First-principles data

At the PBEsol level, Te2PbO6 [P21/c, monoclinic] shows an electron effective mass m* of 2.76 m₀.

According to optB88-vdW, Sr3ZrTi2O9 [P-3m1] (+1.5% shear strain between [11-20] and [0001]) has an electron effective mass m* of 0.62 m₀.